DFT results

r2SCAN+rVV10 predicts that Hf0.5Zr0.5O2:Be (3.12 cat%) in the monoclinic P21/c phase with compensating V_O on 1.56% of sites (lattice-matched to the polar phase's (001) plane under 0% biaxial strain, own minimum-energy orientation, cation disorder from a single Zr16Hf15BeO63 SQS) has an average Bader charge of Be of 1.76 e, an average Bader charge of Hf of 2.72 e, an average Bader charge of Zr of 2.68 e and an average Bader charge of O of -1.36 e. RPBE//r2SCAN+rVV10 gives the etch step (*O)3Si(CH3) + HF(g) + NH3(g) → (*O)2SiF(CH3) + *OH + NH3(g) (HF breaking the Si-O back bond, with NH3 as the proton's relay) on SiO2 (amorphous, Si-CH3 coverage 4.1 nm⁻²) (surface Si with pre-reaction bonds to O of 1.62, 1.64 and 1.67 Å and to C of 1.85 Å, of which the 1.62 Å one breaks, lateral cell area 1.45 nm²) (remark: not checked against measurements; one patch of a glass that a learned potential made; one site of one small amorphous model) a combined adsorption energy E_ads of both molecules in the pre-reaction complex (negative if favourable) of -0.56 eV and an E(separated products) − E(separated reactants) at the best site found of -2.00 eV. rev-vdW-DF2 gives CH3C(C)CHC(CH)CH3 adsorbed on Ru(10-15) a q_Bader(ads) of -1.13 e, a ΔΦ_ads at an area of 1.35 nm² per adsorbate of -0.74 eV and a highest adsorbate normal-mode frequency (harmonic approximation) of 3034 cm^-1. DD-RSH-CAM gives Ca on Si's site in diamond cubic Si (Fd-3m) (remark: a charge may not be stable; not converged with the cell's size) a charge-state transition level (+/0) referenced to the VBM of 0.43 eV, a charge-state transition level (+/0) under the CBM of 0.66 eV, a charge-state transition level (0/−) referenced to the VBM of 0.59 eV, a charge-state transition level (0/−) under the CBM of 0.50 eV, a charge-state transition level (−/2−) referenced to the VBM of 0.90 eV and a charge-state transition level (−/2−) under the CBM of 0.19 eV. ωB97X-D3(BJ) gives the transition state of the gas-phase silylation Ir(acac)(CO)2 + SiH4 → Ir(SiH3)(CO)2 + Hacac (singlet path, step 2 of 2; Hacac: acetylacetone (enol), acac: acetylacetonate) an Ir-O internuclear distance for the bond broken in going from reactants to products of 2.04 angstrom, a Mayer bond order of the reaction's scissile Ir–O bond of 0.46, a H-Si internuclear distance for the bond broken in going from reactants to products of 2.00 angstrom, a Mayer bond order of the reaction's scissile H–Si bond of 0.19, a d(Ir–Si) for the bond formed by the reaction of 2.37 angstrom and a MBO(Ir–Si) for the bond formed during the reaction of 0.93. HISS gives Cr_Al in alpha-Al2O3 (M_tot = 2 μ_B at q = +1, M_tot = 3 μ_B at q = 0) (remark: such values missed their lab check) a structural relaxation energy of the q = +1 state from the atomic positions of the q = 0 state of 1.18 eV, a Huang–Rhys factor for lattice relaxation after the charge-state change 0 → +1, evaluated in charge state +1 of 13, a 1D effective phonon energy ħΩ, charge +1, +1/0 CCD of 85 meV, a structural relaxation energy of the q = 0 state from the atomic positions of the q = +1 state of 1.24 eV, a Huang–Rhys factor for lattice relaxation after the charge-state change +1 → 0, evaluated in charge state 0 of 13 and a 1D effective phonon energy ħΩ, charge 0, +1/0 CCD of 86 meV. LAK on r2SCAN geometries predicts that an O atom (bonded to 1 In, 1 Ga and 1 Zn at 1.78 to 2.16 Å) in amorphous phase of InGaZnO4 (270 K/ps quench) (defect-free, melt-quenched sample 2) (remark: such values missed their lab check; a learned potential made the glass) has a nuclear quadrupole coupling constant C_Q of ¹⁷O of 4.20 MHz. r2SCAN gives As_Zr in monoclinic ZrO2 (P21/c) (q = +1) (remark: such values missed their lab check) a defect-induced change in the 1s binding energy of one oxygen atom 3.0 Å from the center of the defect (initial-state model, relative to the perfect crystal) of -0.54 eV, a defect-induced change in the 1s binding energy of one oxygen atom 3.5 Å from the center of the defect (initial-state model, relative to the perfect crystal) of 0.12 eV and a defect-induced change in the 1s binding energy of one oxygen atom 3.7 Å from the center of the defect (initial-state model, relative to the perfect crystal) of 0.21 eV. PBEsol (partly with r2SCAN force constants) + T-matrix and Boltzmann transport predicts that C_P in zinc-blende AlP (F-43m) (net charge -1 per defect, number density 1 x 10^20/cm^3, scattering by free charge carriers excluded) (remark: the same calculation in r2SCAN missed its lab check on dopants that give free carriers; the defect's scattering is probably a little low) has a κL at 200 K of 95.6 W m⁻¹ K⁻¹, a κL at 400 K of 44.3 W m⁻¹ K⁻¹ and a κL at 600 K of 28.9 W m⁻¹ K⁻¹. DD-r2SCAN predicts that Ag_Al in w-AlN (lowest-energy configuration for each charge state) (remark: not checked against measurements) has a minimum principal component of the elastic dipole tensor, charge state -2, Fermi level at the valence band maximum (positive for expansion) of 3.2 eV, an elastic dipole tensor, middle principal component, q = -2, EF at VBM, positive if the defect expands the lattice of 23.3 eV and a most positive principal value of the elastic dipole tensor for charge state -2, Fermi level pinned at the VBM (positive for an expansive defect) of 23.3 eV. PBE0-D3(BJ)//ωB97X-D3(BJ) predicts that the gas-phase reaction e + SiCl2I2 → SiCl2I + I⁺ + 2e (remark: not checked against measurements) has a thermochemical threshold at 0 K of 13.31 eV. HSE06 on r2SCAN geometries predicts that an O atom (bonded to 1 In and 2 Ga; 3.84 Å from the defect) at an O vacancy (charge 0; the missing O was bonded to 1 In, 1 Ga and 1 Zn; nearest metals Zn at 1.7 Å, In at 2.0 Å, Ga at 2.6 Å, Zn at 3.2 Å and Ga at 3.6 Å) in amorphous InGaZnO_x (In/Ga/Zn molar ratio 1/3/2) (remark: such values missed their lab check; a learned potential made the glass) has a nuclear quadrupole coupling constant C_Q of ¹⁷O of 2.21 MHz.